Calculated properties

hydrogen interstitial defect in amorphous In-Ga-Zn oxide of metal composition In:Ga:Zn = 10:1:1, 177-atom supercell, sample 6 by DFT-HSE06 (remark: a learned potential made the glass; not checked against measurements; the RPA puts such levels lower in energy) → level depth EC − ε(+1/-1) with each charge at its own most stable site (charge -1 limited to the hydride form) -1.15 eV, +1/-1 transition level depth below the conduction band edge, from the global-minimum site of each charge state -1.15 eV
α-cristobalite SiO2(101) with 4.9 single silanols per nm², band of the O-H stretch of OH bonded to Si (one mode per cell) at the reacting site after the step O-H* + SiMe3Cl → O-SiMe2Cl* + CH4, 1.6 nm² cell by r²SCAN+rVV10 (remark: not checked against measurements; the product may have lower forms) → IR intensity per cell with the field normal to the surface 11 km/mol
O-site vacancy in 1:2 In:Ga amorphous oxide (cation atomic ratio), structure 1, 180 atoms per cell, EF = EC, μ = ½E(O2) by DFT-r2SCAN (remark: a learned potential made the glass; not checked against measurements; corrected for the glass's own relaxation) → formation energy E^f[X^q] of the lowest-energy site, q = +2 2.13 eV
β-Si3N4(0001) with 6.0 NH2 and 6.0 NH per nm², surface N atom (bonded to 2 H and Si, and to Al of the adsorbate; level with the adsorbate-free surface's top heavy atom; one of 2 alike) beside the adsorbed product of the step N-AlMe(OiPr)* + NH3 → N-Al(NH2)(OiPr)* + CH4 (earlier: AlMe2(OiPr) monomer binds at N-H and loses Me as CH4), coverage 0.67 per nm² by r²SCAN+rVV10 (remark: the product may have lower forms) → shortest N–H bond length 1.01 Å, longest N–H bond length 1.02 Å, interatomic distance between bonded N and Si atoms 1.77 Å, nitrogen–aluminum bond distance to the adsorbate 2.23 Å
F occupying the oxygen site in amorphous 2:1:2 In-Ga-Zn oxide, where the host O had bonds of 2.01 Å to Zn and 2.08, 2.19 and 2.24 Å to In, Fermi level at the bottom of the conduction band, with respect to 1/2 F2 and 1/2 O2 by HISS (remark: a learned potential made the glass; not checked against measurements; one site in one model) → E_f (q = +1) -0.22 eV
SiClI2_ads → SiI2_ads + Cl_ads on silicon-terminated TiSi2(111) with the C54 structure by optB88-vdW//rev-vdW-DF2 (remark: the same calculation in rev-vdW-DF2 missed its lab check) → activation energy (Ea) relative to the adsorbed reactant state 0.23 eV
bare buckled-dimer Si(100)-p(2×2) surface, gain peak (mostly the antisymmetric deformation of CH3 bonded to N; the highest in wavenumber of 3 such) in the infrared difference spectrum (after less before, reacting groups only, field normal to the surface, 20 cm-1 line width) of the step Hf(NEtMe)4 → Hf(NEtMe)3* + NEtMe*, 1.2 nm² supercell by r²SCAN+rVV10 (remark: not checked against measurements; this method's intensities are noisy on Si and Ge, and weak ones by twofold or more; the product may have lower forms) → increase in IIR per cell, reported as one line of the same peak amplitude 8.9 km/mol
isolated Kr⁰–Lu⁰ atom pair, lowest potential curve found, separated-atom asymptote set to zero by scalar-relativistic PBE0 (remark: not checked against measurements) → E_int at R = 0.8 Å 530.4 eV, E_int at R = 0.9 Å 332.1 eV, E_int at R = 1 Å 213.3 eV, E_int at R = 1.1 Å 140.6 eV, E_int at R = 1.2 Å 94.60 eV, E_int at R = 1.3 Å 64.60 eV
hexagonal GaPtZr in P-62c, hexagonal, relaxed using the r2SCAN functional by HSE06 + Boltzmann transport with a constant relaxation time (remark: the same calculation in r2SCAN missed its lab check on Hall coefficients for a constant mean free path; so anisotropic that a polycrystal's value can lie far from the mean) → initial slope dρ_H/dB of the ordinary Hall resistivity for B ∥ a at 295 K (negative if electron-like) -7.20 ×10⁻¹⁰ m³/C, low-field ordinary Hall coeff. (295 K, B ∥ c, n-type negative) -11.4 ×10⁻¹⁰ m³/C, direction-averaged ordinary low-field Hall coefficient RH at 295 K (negative for electrons) -8.59 ×10⁻¹⁰ m³/C
cubic C in Fd-3m, cubic, osmium at a substitutional site (OsC), total magnetic moment 1 μB for q = +1 and 0 μB for q = 0 by DD-r²SCAN → offset ΔQ of the potential energy curve minima for charge states +1 and 0 0.20 amu^½ Å, maximum atomic displacement between charge states +1 and 0 0.01 Å
hexagonal WC in P-6m2, hexagonal, freestanding nanowire (growth direction [2-1-10], diameter 1.54 nm), W26C26 per period, 52 atoms in total by PBEsol on rescaled r²SCAN geometries (remark: this method missed its lab check on elements' work functions) → work function Φ 4.78 eV
alpha-Al2O3, nitrogen–nitrogen complex (NO–NO), charge -1, spin 1/2, about C1 symmetry, nucleus: N with 4 Al at 1.84 to 1.99 Å, part of the defect, 2.61 Å from the atom with the most spin by DFT-HSE06 → atomic p spin population ρp (PAW sphere) 0.179 electrons
CH3CH2CH* on γ-TiAl(110) with Al termination by rev-vdW-DF2 → shortest interfacial C–Al bond, adsorbate C to surface Al 2.19 Å, shortest interfacial C–Ti bond, adsorbate C to surface Ti 2.26 Å, shortest interfacial H–Ti bond, adsorbate H to surface Ti 1.95 Å, r_max(C–H), adsorbate-internal bonds 1.16 Å, max. C-C bond length (adsorbate) 1.56 Å
MgF2(110) slab, reaction Mg* + pyridine(g) → Mg(py)* (py = pyridine) at a top Mg atom (originally bonded to 5 F), surface unit cell of 1.58 nm² by RPBE//r²SCAN+rVV10 (remark: not checked against measurements) → reaction energy of ligand uptake -0.69 eV
the Σ5 (430)/(100)[001] asymmetric tilt grain boundary in fcc Ag by RPBE (remark: the same calculation in r2SCAN missed its lab check) → grain boundary energy 0.434 J/m2
4H-SiC, magnesium incorporated on the silicon sublattice (MgSi), 4H polytype, charge 0, spin 1, on the quasi-cubic site of Si, about Cs symmetry, nucleus: Si with 4 C at 1.86 to 1.90 Å, 1.86 Å from the atom with the most spin by DD-PBE0 on HSE06 geometries → spin-up minus spin-down electron count in the atom's Voronoi cell 0.004 electrons
Sr-substituted polar orthorhombic HfO2 with Sr on 3.12% of cation sites and 1.56% of the O sites vacant to compensate it, single-domain (111) epitaxial film at -2% in-plane biaxial strain, single Hf31SrO63 SQS, 1 ∥ long axis, 3 ∥ polarization defined relative to the fluorite phase by DFT-PBEsol (remark: not checked against measurements) → elastic modulus C44 90 GPa, elastic modulus C55 92 GPa, elastic modulus C66 127 GPa
hexagonal TaN in P-6m2, hexagonal, freestanding 0.72-nm-thick (0001)-oriented thin film, 5-atomic-layer slab, Ta termination on both surfaces, 300 K, current ∥ [11-20] by DFT-r2SCAN (remark: not checked against measurements; magnetic here, unlike the bulk, perhaps spuriously; functionals differ widely on its moments; another spin state competes) → ballistic conductance per unit width 6.12 G₀/nm, Sharvin conductance per unit area 0.657 ×10¹⁵ S/m², ballistic conductance per area normalized to the bulk value 18.4, relative conductivity σ/σ_bulk (constant-τ approximation, same τ for both) 18.2, G↑/(G↑ + G↓) in the ballistic limit (↑ = majority spin) 20 %
CoAl in Pm-3m, free-standing 0.66 nm diameter [110] nanowire, 12 atoms per repeat, as Al6Co6 by r²SCAN on rescaled PBEsol geometries → density of states at the Fermi level 0.429 states/(eV atom)
am-InGaZnO4 with a surface OH concentration of 6.9 per nm², surface Ga atom (bonded to 5 O; 1.4 Å below the adsorbate-free surface's top heavy atom) beside intact adsorbed Si2Cl6, adsorbed at an areal density of 0.86/nm² by HSE06 ΔSCF on r²SCAN+rVV10 geometries (remark: its lab check passed, but had no case like this; one small patch, and a learned potential made the glass; the surface is metastable, as it has a lower form; at best metastable, as a reacted form is lower; a bond of the surface opens) → ΔEB(Ga 2p3/2) relative to the substrate line -0.19 eV
amorphous Ga2O3 (a-Ga2O3), Ga atom (neighbours O at 1.89, 1.90, 1.91, 1.95 and 1.99 Å; nearest metal Ga at 2.85 Å; 4.05 Å from the defect) at an O vacancy (charge +1; the missing O was bonded to 3 Ga; nearest metals Ga at 1.7 Å, Ga at 1.7 Å, Ga at 2.5 Å, Ga at 3.1 Å and Ga at 3.1 Å) by LAK on r²SCAN geometries (remark: a learned potential made the glass; this form is never the stable one in HSE06) → s-projected atomic spin population (PAW sphere) 0.003 electrons, p-electron spin moment of the atom within its PAW sphere 0.002 electrons, d spin density integrated over the atom's PAW sphere 0.001 electrons
Ir(CH3C(O)CC(CH3)O)(CO)2 adsorbed on Ir(111) precovered with 5.0 O per nm², 1.61 nm² surface supercell by rev-vdW-DF2 (remark: this method missed its lab check on clean surfaces) → formation energy relative to Ir(s), CH4(g), H2O(g) and H2(g) 7.50 eV, ΔΔE_ads vs. clean surface (positive = weaker binding) 0.47 eV
Ca-substituted polar orthorhombic Hf0.5Zr0.5O2 with Ca on 6.25% of cation sites and 3.12% of the O sites vacant to compensate it, (001) film, biaxial strain ε = 0%, one quasi-random cation arrangement in a Hf15Zr15Ca2O62 cell by DFT-r2SCAN (remark: not checked against measurements) → unit-cell parameter a 5.272 Å, lattice constant b 5.056 Å, unit-cell dimension along the c axis 5.118 Å
Gd-doped tetragonal (P42/nmc) HfO2 with Gd on 6.25% of cation sites and compensating vacancies on 1.56% of O sites, film constrained in plane to the (111) net of the polar phase, biaxially strained by +2%, own lowest-energy orientation, alloy modeled by one Hf30Gd2O63 SQS by r²SCAN+rVV10 (remark: the tetragonal cell is distorted, and is tetragonal only on average) → Q_Bader(Gd), mean 2.22 e, Q_Bader(Hf), mean 2.73 e, Q_Bader(O), mean -1.37 e
electron-induced heterolytic cleavage SOF → SF⁺ + O⁻ in the gas phase by B2GP-PLYP-D3(BJ)//ωB97X-D3(BJ) (remark: not checked against measurements) → thermodynamic threshold energy at 0 K 13.97 eV
Sc-doped wurtzite GaN with Sc on 16.7% of cation sites, (0001) thin film, in-plane biaxial strain +2%, one Ga40Sc8N48 quasirandom supercell, homogeneous ferroelectric switching along the path through the planar h-BN-like configuration by DFT (LDA) (remark: the same calculation in r2SCAN+rVV10 missed its lab check; real films switch at far lower fields) → intrinsic coercive field for forward switching, from the steepest slope of the energy path 27.7 MV/cm, theoretical intrinsic coercivity from the steepest slope of the polarization-reversal path, backward 27.9 MV/cm
hexagonal InRhY in P-62m, hexagonal, relaxed using the r2SCAN functional by DFT-PBEsol → ρ₀λ product along a (constant mean free path approximation) 23.9 ×10⁻¹⁶ Ω m², c-axis ρ₀λ figure of merit in the constant-mean-free-path approximation 11.9 ×10⁻¹⁶ Ω m², constant-mean-free-path ρλ (harmonic mean over the three principal axes) 17.9 ×10⁻¹⁶ Ω m²
AlN(10-10) with 1 ML NH2 atop surface Al and 1 ML H atop surface N (one per site), band of the N-H stretch of NH bonded to Al and Hf (one mode per cell) at the reacting site after the step N-H* + Hf(NEtMe)4 → N-Hf(NEtMe)3* + HNEtMe, 0.9 nm² supercell by r²SCAN+rVV10 (remark: noisy force constants; the product may have lower forms) → harmonic wavenumber 3401 cm^-1, 0→1 transition wavenumber (Morse oscillator estimate) 3243 cm^-1, harmonic vibrational frequency upon H-to-D isotopic substitution 2480 cm^-1
the reaction Mo(CH2CHCH2)Cp(CO)2* + O* → Mo(cyclo[CCHCHCHCH])(CH2CHCH2)(CO)2* + OH* on Mo(111) by harmonic transition-state theory on RPBE//rev-vdW-DF2 (remark: a lower minimum lies just before the saddle) → log10 of the forward rate constant in s⁻¹ at 200 °C, per site at unit coverages 11.8, log10 of the forward rate constant in s⁻¹ at 300 °C, per site at unit coverages 12.0, log10 of the forward rate constant in s⁻¹ at 400 °C, per site at unit coverages 12.2
aqueous Si–N hydrolysis assisted by H3PO4 at the SiF-NH corner site of a Si4(NH)6 cage cluster model of silicon nitride with the remaining corners capped by H, associative pathway, 3 additional explicit waters, etchant concentration 1 mol/L by LC-ωPBE-D3(BJ)/SMD//B3LYP-D4 (remark: this method missed its lab check; in ωB97M-V/SMD it lies below a neighboring minimum, so is no barrier from that side) → relative Gibbs energy of TS2 (hydrogen transfer, 25 °C, separated reactants as zero) -6.3 kJ/mol, free energy of the H-transfer transition state TS3 relative to the isolated reactants at 25 °C -39.0 kJ/mol
AbA BcB CaC van der Waals homostructure of 3 WS2 layers, stacking listed bottom to top, anions in uppercase by rev-vdW-DF2 with spin-orbit coupling (remark: not checked against measurements) → Γ-point valence band edge referenced to the upper vacuum level -5.478 eV, layer 1 character of the valence-band maximum (bottom layer = 1) 15 %, layer 2 character of the valence-band maximum (bottom layer = 1) 57 %, layer 3 character of the valence-band maximum (bottom layer = 1) 27 %, conduction band edge at a fraction 0.53 of the path from Γ to K with respect to the vacuum level above the slab -4.405 eV, projected weight of the lowest-energy conduction band state on layer 1 from the bottom 43 %
(001)Si/SiO2 structure, O atom (bonded to 3 Si at 1.76 to 1.85 Å; 1.8 Å from the defect's centre; 4.3 Å into the amorphous SiO2 from the interface) at a Si dangling bond (backed by three O) (charge +1; 3.4 Å into the amorphous SiO2 from the interface) in a stack by r²SCAN ΔSCF on HSE06 geometries (remark: atoms' shifts narrowly missed their lab check; one small model of the interface) → O 1s BE shift vs. the same atom without the defect 2.70 eV